DFT results

When an O atom (bonded to 2 In and 2 Zn at 1.96 to 2.20 Å) in amorphous In-Zn-O with In:Zn = 1:2 (quenched sample no. 2, free of defects) is calculated with HSE06 on r²SCAN geometries (remark: such values missed their lab check; a learned potential made the glass), the oxygen-17 quadrupolar coupling C_Q is 1.87 MHz.
When a-SiO2 of ordinary density, built by bond switching, containing one interstitial Na atom (charge state q = +1, arithmetic mean over cells) is calculated with RPA on r²SCAN's orbitals (remark: not checked against measurements; the glass is a bond-switching model; from 1 of 2 cells), the Em − Em(r2SCAN) for migration 10 Å from the lowest site is 0.01 eV.
When the aqueous reaction Si(NH2)2(OH)-NHSiH3 + H2F3⁻ (Si–N scission, SiN_x cluster model) (plus 3 explicit H2O, etchant conc. 1 M, proceeding associatively) is calculated with r²SCAN-D4/SMD//B3LYP-D4 (remark: this method missed its lab check), the Gibbs free energy of the reactant complex relative to the separated reactants at 25 °C is -15.2 kJ mol⁻¹, the Gibbs free energy of the first transition state (Si-F bond formation) relative to the separated reactants at 25 °C is 4.8 kJ mol⁻¹, the G_rel of the 1st intermediate (adduct, T = 25 °C, referenced to separated reactants) is -52.6 kJ mol⁻¹, the relative Gibbs energy of TS2 (2 H transfers, 25 °C, separated reactants = 0) is -40.2 kJ mol⁻¹, the G(INT2, adduct) − G(separated reactants) at 25 °C is -59.2 kJ mol⁻¹ and the free energy of the Si–F bond-forming transition state TS3 relative to the isolated reactants at 25 °C is -19.9 kJ mol⁻¹.
We ran HSE06-D3(BJ)//r²SCAN+rVV10 on the reaction Al(C2H5)3* → Al(C2H5)3(g) at the added Al atom (originally bonded to 5 F) on α-AlF3(01-12) with a single AlF3 ad-unit (1.92 nm^2 surface supercell) (remark: not checked against measurements; a state may be metastable) and found that its etch product desorption energy is 2.15 eV.
When the reaction SiMe3(NEt2) → C7H18NSi* + H* (by C-H scission, with the H going to the surface's N; SiMe3(NEt2) = (diethylamino)trimethylsilane) on clean (100)-oriented TiN surface (simulation cell cross-section 1.16 nm²) is calculated with r²SCAN+rVV10, the H–N bond length of the newly formed bond in the product is 1.03 Å.
We ran ωB97M-V//ωB97X-D3(BJ) on the gas-phase dissociation HfCl(NMe2)3⁺ → Hf(NMe2)3⁺ + Cl (remark: not checked against measurements) and found that its dissociation energy at 0 K is 3.49 eV.
When oxygen vacancy near the a-HfO2/a-In3GaZn2O8 interface (2.8 Å into the amorphous In3GaZn2O8 from interface 2, total charge 0, reaction: the O vacancy + H2 → 2 H on its cations) is calculated with r²SCAN+rVV10 (remark: one path at one site in one model; not checked against measurements), the initial-state energy, EIS, with the lone neutral site and H2 in the gas phase as the energy zero is 0.55 eV, the energy of the transition state with respect to the neutral site plus free H2 is 1.20 eV and the FS energy referenced to the separated reactants, neutral site and gas-phase H2 is 0.04 eV.
When the Σ19 (331)[1-10] symmetric tilt grain boundary in rock-salt ZrN is calculated with RPBE (remark: not checked against measurements), the work of separation into two free surfaces is 2.55 J/m^2.
We ran r²SCAN (VASP) on antimony on a silicon site at a coherent twin boundary (CTB) on (111) in Si (Fd-3m) (q = 0, with its own carrier (heavy-doping limit), referenced to the same site in the bulk) (remark: not checked against measurements) and found that its E_site at d = 1.2 Å from the fault center (hexagonal layer) is -0.049 eV, its site energy at 2.0 Å from the fault center (cubic stacking) is -0.026 eV, its site energy at 4.3 Å from the fault center (cubic stacking) is 0.008 eV, its site energy at 5.1 Å from the fault center (cubic stacking) is 0.000 eV and its site energy at 7.5 Å from the fault center (cubic stacking) is 0.002 eV.
When a substitutional niobium impurity at the silicon site in 3C-SiC (F-43m) is calculated with r²SCAN with HSE06 band edges + a polaron self-interaction correction (remark: such peaks were too low in GaN), the PL peak position for radiative hole capture by the 0 charge state is 1.76 eV.
When a Zn atom (bonded to 5 O; 2.58 Å from the defect) at interstitial H (charge -1; as H on metal; nearest metals Zn at 1.7 Å, In at 1.8 Å, Zn at 2.6 Å, Zn at 3.1 Å and Ga at 3.2 Å) in a-InGaZnO (In:Ga:Zn = 5:1:3) is calculated with DFT-r2SCAN (remark: such values missed their lab check; a learned potential made the glass; usually not the lowest form at this charge), the C_Q (e²qQ/h) of ⁶⁷Zn is 19.2 MHz and the electric-field-gradient (EFG) asymmetry η is 0.21.
We ran rev-vdW-DF2 on CH2CNC adsorbed on Ru(0001) with a precoverage of 3.9 CN nm⁻² (cell cross-section 1.02 nm^2) (remark: the layer rearranges into a higher form than its reference, and a lower one may exist) and found that its nearest-neighbour C_ads–Ru_surf distance is 1.98 Å, its nearest-neighbour N_ads–Ru_surf distance is 2.19 Å, its longest C-N bond length in the adsorbate is 1.40 Å, its d_C–C of the adsorbed species is 1.44 Å and its longest C-H bond length in the adsorbate is 1.10 Å.
When W2N (tungsten nitride) (I4_1/amd) is calculated with DFT-HSE06 (remark: not checked against measurements; the lattice has imaginary phonons at 295 K in one or more functionals), the a-axis ρ₀λ figure of merit in the constant-mean-free-path approximation is 8.30 ×10⁻¹⁶ Ω m², the product of bulk resistivity and electron mean free path for current along c, with constant mean free path is 10.7 ×10⁻¹⁶ Ω m² and the product of bulk resistivity and electron mean free path, averaged over current directions, with constant mean free path is 8.97 ×10⁻¹⁶ Ω m².
When the reaction CH3NCH* → CH3N* + CH* on Si-terminated NbSi2(10-12) is calculated with r²SCAN+rVV10//rev-vdW-DF2 (remark: not checked against measurements), the ΔrE for separately adsorbed species is -1.20 eV.
When gaseous CHF2CN (name: difluoroacetonitrile) is calculated with PBE0-D3(BJ)//ωB97X-D3(BJ) (remark: not checked against measurements; the ion is at best metastable; a dipole-bound anion wouldn't show in this basis), the adiabatic EA with a considerably stretched optimized anion is -0.05 eV.
When an isolated neutral Cu–Re atom pair (lowest-lying state found, taken as positive with the positive pole at Re) is calculated with scalar-relativistic r²SCAN, the μ at 0.35 Å separation is -1.53 D, the μ at 0.4 Å separation is 1.22 D, the μ at 0.45 Å separation is 2.44 D, the μ at 0.5 Å separation is 2.93 D, the μ at 0.6 Å separation is 2.30 D and the μ at 0.7 Å separation is 2.75 D.
We ran DFT-HSE06 on As on N's site next to a vacancy of Ga in wurtzite GaN (P63mc) (net spin 0 μB at charge -1 and 1 μB at charge -2) (remark: the same atoms are lower as another defect; one charge is never the lowest (negative U); such values missed their lab check) and found that its ΔE_rel at q = -1, initial geometry q = -2 is 0.57 eV, its Huang–Rhys factor in charge state -1, starting from the geometry of charge state -2 is 17, its effective harmonic phonon energy of the q = -1 potential energy curve in the -1/-2 configuration coordinate diagram is 28 meV, its ΔE_rel at q = -2, initial geometry q = -1 is 0.65 eV, its Huang–Rhys factor in charge state -2, starting from the geometry of charge state -1 is 20 and its effective harmonic phonon energy of the q = -2 potential energy curve in the -1/-2 configuration coordinate diagram is 28 meV.
When a near-interface O vacancy with incorporated NH in model 2 of the a-SiO2/a-InGaZnO4 stack (distance from interface 1 into the amorphous InGaZnO4: 3.2 Å) is calculated with DFT-r2SCAN (remark: one site in one model; a nearby site is lower; a lower state of another sort isn't counted; a lower structure may be missing; the passivant doesn't stay bonded at the defect; not checked against measurements), the reaction energy for passivation with N2 and H2 molecules as sources and sinks of atoms (negative if exothermic), EF at mid-gap of amorphous InGaZnO4 is -0.65 eV and the energy change on passivating with NH3 and liberating H2 (negative if exothermic), EF at mid-gap of amorphous InGaZnO4 is 0.34 eV.
We ran PBEsol ΔSCF on r²SCAN+rVV10 geometries on a surface Al atom (bonded to 4 O, and to Cl of the adsorbate; 1.0 Å below the adsorbate-free surface's top heavy atom) beside reacted AlMe2Cl (split into C2H6Al (on Al and O) and Cl (on Al)) on bare a-Al2O3 surface (at a coverage of 0.90/nm²) (remark: its lab check passed, but had no case like this; one small patch, and a learned potential made the glass; its calibration, in a metal, may not carry over; other products may be lower) and found that its BE(Al 2p3/2) relative to E_vac of the surface prior to adsorption (single-line experimental calibration) is 80.13 eV.
We ran HISS on a-InGaZnO4 (cooled at 3 K/ps) with interstitial F (site where it relaxes to a fluoride ion in the -1 charge state, F coordinated to Zn (1.89 Å) and Ga (2.09 Å), Fermi level at the CBM, relative to ½F2) (remark: a learned potential made the glass; not checked against measurements; one site in one model; includes a lasting rearrangement of the glass) and found that its energy required to form the defect in charge state -1 is -3.40 eV.
We ran r²SCAN-D4//ωB97X-D3(BJ) on the gas-phase dissociative ionization e⁻ + Ir(OAc)2 → Ir(OAc) + OAc⁺ (rearranged) + 2 e⁻ (remark: not checked against measurements; a ground state's spin is unsure) and found that its thermochemical threshold at 0 K is 12.94 eV.
We ran HISS on Cl on O's site in amorphous In-Ga-Zn oxide (In:Ga:Zn = 2:3:1) (at an O site originally bonded to Ga at 1.83 Å, In at 2.01 Å, In at 2.33 Å, Fermi level at the conduction band minimum, against ½Cl2 and ½O2) (remark: a learned potential made the glass; not checked against measurements; one site in one model; the ion has left its site, so it's more like an interstitial near a neutral vacancy) and found that its energy required to form the defect in charge state -1 is 2.43 eV.
When gaseous Ta(NEt)(OiPr)3 is calculated with PBE0-D3(BJ), the Ta-N bond distance, center to ligand is 1.770 Å, the Ta-O bond distance, center to ligand is 1.896 Å, the IAO atomic charge at the Ta center is 1.60 e and the QTAIM atomic charge q(Ta) at the central atom is 2.75 e.
When a Cl atom (bonded to Mo, and to Hf of the surface; Cl-Mo 2.77 Å, Cl-surface Hf 2.56 Å) of intact adsorbed MoOCl4 on surface-hydroxylated m-HfO2(-111) (2.3 OH_t and 2.3 OH_br per nm²) (at a coverage of 0.76/nm²) is calculated with HSE06 ΔSCF on r²SCAN+rVV10 geometries (remark: not checked against measurements; partly dissociated, with a bond stretched by over 18%; a bond of the surface opens), the Cl 2p3/2 core-level shift with respect to Mo-bound Cl in gaseous MoOCl4 is -2.40 eV.
When an W atom dissolved interstitially in amorphous NbN (initial guess: largest voids, structure relaxed, mean across sites) is calculated with DFT-r2SCAN (remark: this method missed its lab check; a learned potential made the glass; the glass settled further at some sites; some hops don't start from their lowest state; single hops understate the barrier to diffusion), the minimum migration energy for one hop is 1.89 eV and the saddle-point solution energy of the lowest-barrier hop vs. bulk W is 3.29 eV.
We ran ωB97M-V/SMD//B3LYP-D4 on the aqueous cleavage of the Sc-O bond of ScF2(H2O)-OSc(OH)2(H2O) (a cluster model of Sc2O3) by water (3 further explicit waters, in pure water, hydrolysis) (remark: this method missed its lab check; the change with temperature is unreliable; the metal has fewer neighbors than in many solids, so may react far more easily than its film; the metal may hold too few waters; ωB97M-V's barriers on metals are below measured ones; forms with a further bridge, which can be much lower, were left out) and found that its Gibbs free energy barrier at 80 °C (largest rise from the reactants or any preceding minimum) is 58.0 kJ mol⁻¹, its lg(k/s⁻¹) per bond from Eyring theory in pure H2O at 80 °C is 4.3, its Gibbs free energy barrier at 160 °C (largest rise from the reactants or any preceding minimum) is 60.2 kJ mol⁻¹ and its lg(k/s⁻¹) per bond from Eyring theory in pure H2O at 160 °C is 5.7.
When a substitutional sodium impurity at the gallium site in GaSb (gallium antimonide) is calculated with DD-RSH-CAM (remark: this charge state isn't settled), the distance between Na and its nearest neighbor Sb in the 0 charge state is 2.88 Å, the sodium displacement from the lattice site in the 0 charge state is 1.37 Å, the distance between Na and its nearest neighbor Ga in the -2 charge state is 2.88 Å and the sodium displacement from the lattice site in the -2 charge state is 2.34 Å.
We ran DFT-HSE06 on a substitutional zirconium impurity at the silicon site next to an oxygen vacancy in quartz (SiO2) (P3_221) (charge +1, spin 1/2, about C1 symmetry, nucleus: Zr with 3 O at 1.89 Å, part of the defect, 3.03 Å from the atom with the most spin) (remark: this charge is never the stable one; the isotropic part is numerically unsure by about 3 MHz; the isotropic part lacks core polarization) and found that its ⁹¹Zr Fermi contact term A_iso is -262 MHz.
We ran r²SCAN+rVV10 on a free-standing Hf0.5Zr0.5O2 slab (parent phase: polar orthorhombic Pca21, orientation: (010), cation layers: 2) (c as the polar axis, Hf layers alternating with Zr layers, each surface carrying 2 adsorbed H2O per 27 Å²) (remark: this method missed its lab check; rough, as the bare film leaves this phase) and found that its [E(slab + n H2O) − E(bare slab) − n E(H2O)]/n is -1.705 eV.
When an In atom (neighbours O at 2.08, 2.08, 2.14, 2.23 and 2.24 Å; nearest metal Ga at 2.93 Å; 4.87 Å from the defect) at an O vacancy (charge +1; the missing O was bonded to 4 In; nearest metals In at 2.1 Å, In at 2.2 Å, In at 2.3 Å, In at 2.7 Å and Ga at 3.6 Å) in amorphous In-Ga-O with In:Ga = 2:1 is calculated with DFT-r2SCAN (remark: not checked against measurements; a learned potential made the glass; this method's Ga and In couplings were 30 to 70% too small in two measured radicals; the isotropic part lacks core polarization; this form is never the stable one in HSE06), the isotropic hyperfine interaction with the indium-115 nucleus is 91.2 MHz, the weakest principal hyperfine coupling to the indium-115 nucleus is 88.5 MHz, the intermediate-magnitude principal value of the ¹¹⁵In hyperfine tensor is 88.7 MHz and the largest-magnitude principal value of the ¹¹⁵In hyperfine tensor is 96.6 MHz.
We ran r²SCAN-D4//ωB97X-D3(BJ) on the gas-phase dissociative ionization e⁻ + aniline → Ph + NH2⁺ + 2 e⁻ and found that its thermochemical threshold at 0 K is 15.25 eV.
When the gas-phase ion-pair formation e⁻ + MoF2(OH) → MoF(OH)⁺ + F⁻ + e⁻ is calculated with r²SCAN-D4//ωB97X-D3(BJ) (remark: not checked against measurements), the thermochemical threshold at 0 K is 10.07 eV.